First-principles data

Calculations on interstitial H near the interface of amorphous Al2O3 on bixbyite In2O3(001) (0.6 Å into the amorphous Al2O3 from interface 2, bonded to 1 O at charge +1, bonded to 2 Al at charge -1) with HISS (remark: one site in one model; a metastable level in HSE06; its depth differs with its charge; the same calculation in HSE06 missed its lab check) yield a 0/-1 transition level above the VBM of bixbyite In$_2$O$_3$ of 2.82 eV. Calculations on an O atom (neighbours Ga at 1.92 Å (which has 4 O), In at 2.19 Å (6 O), In at 2.21 Å (5 O), In at 2.43 Å (6 O); 2.69 Å from the defect) at an O vacancy (charge +2; the missing O was bonded to 3 In and 1 Zn; nearest metals In at 2.2 Å, Zn at 2.4 Å, In at 2.4 Å, In at 2.5 Å and Zn at 2.8 Å) in amorphous In-Ga-Zn oxide (In:Ga:Zn = 2:1:3) with r2SCAN with a full core hole (remark: such values missed their lab check; a learned potential made the glass) yield a ΔE$_{onset}$ (O K-edge XAS, relative to the same atom without the defect) of -0.01 eV and a shift of the intensity-weighted mean energy of the O K-edge absorption vs. the same atom with the defect absent of -0.45 eV. With r2SCAN+rVV10, we obtain for HBr on clean Ru(10$\bar{1}$0) (molecular adsorbate, areal density 1.09 nm⁻²) (remark: at best metastable, as a reacted form is lower in r2SCAN+rVV10) a deformation energy of the surface of 0.02 eV, an adsorbate deformation energy of 0.01 eV, an adsorbate-surface interaction energy relative to the deformed fragments of -0.85 eV, a nonlocal dispersion component of E$_{ads}$ of -0.25 eV, a change in zero-point energy upon adsorption of 0.03 eV and a highest harmonic wavenumber of the adsorbate of 2275 1/cm. With DFT (LDA), we obtain for non-centrosymmetric orthorhombic Pca21 HfO$_2$ with S on 1.56% of the anion positions (fully relaxed Hf$_{32}$O$_{63}$S supercell) (remark: not checked against measurements) a one third of the trace of the optical dielectric tensor of 5.27. With r2SCAN+rVV10, we obtain for the etch step (*N)2(*NH)SiCl + HF(g) + H2O(g) → (*N)2SiClF + *NH2 + H2O(g) (HF breaking the Si-N back bond (to *NH), with H2O as the proton's relay) on β-Si3N4(0001) with 6.0 Cl and 6.0 NH per nm² (1.50 nm² cell) (remark: one edge is a state of the slab's back) a slab HOMO energy vs. vacuum before the reaction step of -6.42 eV and a lowest unoccupied orbital energy of the initial slab on the absolute vacuum scale of -1.85 eV. With DFT-PBEsol, we obtain for site-exchange disorder in RhSi (Pnma) (LRO parameter 0.50, ordered = 1, random = 0) (remark: the lattice partly rebuilt itself on relaxing; a cell changed shape, which a film might not allow; not fully relaxed) a mass density of 7.79 g/cc and a volumetric strain with respect to the ideal crystal with an equal number of sites (error bar of at least 0.5 percentage points) of 3.4 %. Calculations on a Cl atom (bonded to Cl) of intact adsorbed Cl2 on amorphous HfO$_2$ surface at a coverage of 6.7 F atoms per nm² (0.84 nm⁻² coverage) with HSE06 ΔSCF on r2SCAN+rVV10 geometries (remark: its lab check passed, but had no case like this; one small patch, and a learned potential made the glass; the surface is metastable, as it has a lower form; less sure, as electrons probably drifted into a level that the hole pulls down) yield a Cl 2p3/2 binding energy (referenced to the vacuum level of the adsorbate-free surface, calibrated to one measured line) of 206.74 eV. With DFT-HSE06, we obtain for the complex formed by Au on a lattice site and Sn on a lattice site (Au$_{\mathrm{Si}}$–Sn$_{\mathrm{Si}}$) in diamond cubic Si (Fd$\bar{3}$m) (charge +1, spin 1, about C3v symmetry, nucleus: Sn with 3 Si at 2.54 Å and 1 Au at 2.70 Å, part of the defect, 2.7 Å from the atom with the most spin) (remark: the ground state is unsure; rough, as it's sensitive to the k-mesh; the isotropic part lacks core polarization) an isotropic ¹¹⁹Sn hyperfine coupling constant A$_{iso}$ of 57.9 MHz and an anisotropic part (A∥ − a)/2 of the ¹¹⁹Sn hyperfine interaction of 4.72 MHz. With RPBE//rev-vdW-DF2, we obtain for the elementary step Si$_3$H$_8$(ads) + Cl(ads) → SiH$_3$SiH$_2$SiH$_2$(ads) + HCl(ads) on CoSi(100) (Co/Si termination) precovered with 8.5 Cl atoms/nm² (A = 1.17 nm²) (remark: the surface itself rearranges; it may split as it lands; the layer rearranges into a higher form than its reference, and a lower one may exist; the barrier may be too high, as the path starts above the reactants' lowest state) a reaction barrier referenced to the separately adsorbed reactants of 2.91 eV. Calculations on the reaction O-SnCl3* + H2O → O-SnCl2(OH)* + HCl (co-reactant's ligand exchange; following O-H* + SnCl4 → O-SnCl3* + HCl; the grafted Sn is bonded to one O and one OH of the surface) on amorphous InGaZnO4 with 6.9 OH per nm² (1.16 nm² cell) with r2SCAN+rVV10 (remark: this method missed its lab check on barriers; a higher saddle may lie on the way; no saddle was found; one patch of a glass that a learned potential made; other bonds change too) yield an activation energy from the adsorbed state of 1.29 eV. Calculations on the vapor-phase ligand metathesis of HfF$_4$ with SnCl$_4$ giving HfClF$_3$ and SnCl$_3$F with ωB97M-V//ωB97X-D3(BJ) (remark: not checked against measurements) yield a ΔH$_{rxn}$ at 298 K of 52.5 kJ/mol, a reaction free energy ΔG at 100 °C and 1 bar of 43.3 kJ/mol, a reaction free energy ΔG at 200 °C and 1 bar of 40.8 kJ/mol, a reaction free energy ΔG at 300 °C and 1 bar of 38.3 kJ/mol and a reaction free energy ΔG at 400 °C and 1 bar of 35.8 kJ/mol. Calculations on the band of the antisymmetric C-H stretch of CH3 bonded to C (4 modes per cell) at the reacting site after the step ZnEt* → Zn* + Et* (earlier: ZnEt2 dissociates at its bond to Et) on bare Ir(111) (1.0 nm² cell) with r2SCAN+rVV10 (remark: such values missed their lab check in r2SCAN+rVV10; noisy force constants; the product may have lower forms) yield an ω$_{harm}$ (intensity-weighted mean) of 3022 1/cm, a Morse-estimated fundamental ν$_{01}$ of 2886 1/cm and a harmonic wavenumber after deuteration (H → D) of 2236 1/cm. Calculations on an O atom (bonded to 1 In and 2 Ga; 3.20 Å from the defect) at an O vacancy (charge +2; the missing O was bonded to 3 Ga; nearest metals Ga at 2.2 Å, Ga at 2.2 Å, Ga at 2.8 Å, Ga at 2.9 Å and Ga at 3.5 Å) in amorphous indium-gallium oxide (1:1 In:Ga) with DFT-r2SCAN (remark: such values missed their lab check; a learned potential made the glass) yield a ¹⁷O quadrupolar coupling constant C_Q of 3.65 MHz and an asymmetry parameter η of the electric field gradient tensor of 0.75. With r2SCAN+rVV10, we obtain for Mg2 cluster adsorbed on clean MgO(100) (lowest-energy isomer identified, without surface reaction) (remark: this method missed its lab check) an energy released per atom when isolated adatoms aggregate into the cluster (positive if exothermic) of 0.03 eV, an adatom detachment energy (one atom, final state an isolated adatom) of 0.05 eV, an energy per metal atom referenced to the bulk phase of the metal of 1.24 eV and a per-atom atomization energy of the supported cluster, to free atoms and the bare surface of 0.58 eV. Calculations on the band of the antisymmetric Si-O stretch of O bonded to two Si (mixed with the rock of CH3 bonded to N; antisymmetric N-C stretch of CH3 bonded to N; one mode per cell) at the reacting site after the step O-H* + SiMe2(NMe2)2 → O-SiMe(NMe2)2* + CH4 on amorphous SiO2 with 4.1 OH per nm² (1.5 nm² cell) with r2SCAN+rVV10 (remark: one small patch, and a learned potential made the glass; the product may have lower forms) yield an average bond length for the stretching mode of 1.613 Å, an interatomic force constant along the bond axis, from the Cartesian Hessian of 26.3 eV/Å² and a weight of the assigned motion in the band of 43 %. Calculations on the 2+/1+ couple of [Ni(HO$_2$)(H$_2$O)$_5$] in water (ligand, in any protonation state: peroxide) with ωB97M-V/SMD//B3LYP-D4 with no outer waters and a literature proton hydration energy (remark: this method missed its lab check; the method's mean absolute error on like measurements is 0.49 V; a ligand is largely a radical, so the oxidation state is only formal) yield an E⁰ vs. standard hydrogen electrode of 1.15 V.